Calculated properties

compound; system; theory; remark; result
OH/H-terminated Si₀.₅Ge₀.₅(100) (OH on Si and H on Ge of each dimer, alternating sides along the row); "surface Ge atom (bonded to H, Si and Ge, and to N of the adsorbate; 1.6 Å below the adsorbate-free surface's top heavy atom) beside reacted NF3 (split into F2N (on Ge) and F (on Si)), coverage 0.82 per nm²"; r2SCAN ΔSCF on r2SCAN+rVV10 geometries; "one random arrangement of the alloy; a 3p hole stands in for the 3d one; other products may be lower"; "core-level Ge 3d5/2 binding energy (from the vacuum level of the adsorbate-free surface, calibrated to one measured line) 34.12 eV; core-level Ge 3d5/2 binding-energy shift (relative to the substrate's own line) 0.80 eV; initial-state part of the Ge 3d5/2 shift (relative to the substrate's own line) 0.46 eV; final-state (screening) part of the Ge 3d5/2 shift (relative to the substrate's own line) 0.34 eV"
pristine (101̄0)-oriented slab of wurtzite-phase ZnO; "Ge atom (in GeH3; bonded to 3 H, and to O of the surface) of reacted GeH4 (split into GeH3 (on O) and H (on Zn)), coverage 0.75 per nm²"; PBEsol ΔSCF on r2SCAN+rVV10 geometries; "its lab check passed, but had no case like this; a 3p hole stands in for the 3d one; other products may be lower"; core-level Ge 3d5/2 binding energy (from the vacuum level of the adsorbate-free surface, calibrated to one measured line) 36.39 eV